When the reaction O-Mo(NtBu)2(NMe2)* + NH3 → O-Mo(NtBu)2(NH2)* + HNMe2 (co-reactant's ligand exchange; following O-H* + Mo(NtBu)2(NMe2)2 → O-Mo(NtBu)2(NMe2)* + HNMe2; the grafted Mo is bonded to one O of the surface) on SiO₂(101) surface (α-cristobalite) bearing 4.9 OH/nm² as single silanols (surface cell area 1.63 nm²) is calculated with r²SCAN+rVV10, the Mo-N internuclear distance across the new bond in the optimized product structure is 1.94 Å.
We ran r²SCAN+rVV10 on the reaction N-H* + MoO2Cl2 → N-MoO2Cl* + HCl (first ligand exchange) on Si(100)-(2×1), with one NH2 and one H on each dimer, and every NH2 on the same side of the row (1.18 nm² cell) and found that its Mo-N internuclear distance across the new bond in the optimized product structure is 1.91 Å.